First-principles data

HSE06 on r2SCAN geometries predicts that an O atom (bonded to 2 In and 1 Zn at 1.89 to 2.12 Å) in non-crystalline In–Ga–Zn oxide with [In]:[Ga]:[Zn] = 2:1:1 (no defects, quench #7) (remark: such values missed their lab check; a learned potential made the glass) has a ¹⁷O QCC (C_Q) of 4.28 MHz.
HSE06 on r2SCAN geometries predicts that an O atom (bonded to 2 In and 1 Zn at 1.94 to 2.09 Å) in amorphous InGaZnO4 of low density (4.75 g/cm³) (defect-free, quenched sample 5) (remark: such values missed their lab check; a learned potential made the glass) has a ¹⁷O QCC (C_Q) of 4.16 MHz.
r2SCAN with semicore states predicts that an O atom (bonded to 3 Ga at 1.84 to 1.97 Å) in amorphous InGaO_x (In/Ga = 1/5) (no defects, quench #2) (remark: such values missed their lab check; a learned potential made the glass) has a ¹⁷O QCC (C_Q) of 5.12 MHz.
DFT (r2SCAN) gives an O atom (bonded to 1 In and 3 Zn; 3.89 Å from the defect) at an O vacancy (charge +2; the missing O was bonded to 1 In, 1 Ga and 1 Zn; nearest metals In at 2.3 Å, Zn at 2.5 Å, Ga at 2.7 Å, In at 3.4 Å and In at 3.5 Å) in amorphous In-Ga-Zn oxide (In:Ga:Zn = 1:1:4) (remark: such values missed their lab check; a learned potential made the glass) a ¹⁷O QCC (C_Q) of -2.64 MHz and a ηQ of 0.68.